First-principles data

With r2SCAN+rVV10, we obtain for the rhombohedral MoB2(10-14)/trigonal Ni2In3(0001) interface a separation work of 2.16 J m⁻², a shortest distance across the interface of 2.08 angstrom and a Φ(film) − Φ(substrate) of 0.60 eV.

With r2SCAN+rVV10, we obtain for the hexagonal Pd2Si(0001)/hexagonal BN(0001) interface a shortest distance across the interface of 3.01 angstrom and an interface dipole of 0.94 eV.

With r2SCAN+rVV10, we obtain for F-43m CdTe(110) on R-3m KPrO2(0001) a separation work of 0.32 J m⁻², a shortest distance across the interface of 3.25 angstrom and an interface dipole of 2.22 eV.

Calculations on the orthorhombic NiGe(101)/cubic LaAlO3(110) interface with r2SCAN+rVV10 yield a shortest distance across the interface of 1.90 angstrom and an interface dipole of 0.52 eV.